Simulation summary

HSE run on BaSrZn2SiAl (P3m1) (remark: doubtful: the average over energy may be far from the value at the Fermi level itself, and can even change the other way) finished: near-Fermi-level density of states (DOS, window half-width ≈ 0.2 eV) = 0.412 states/eV per atom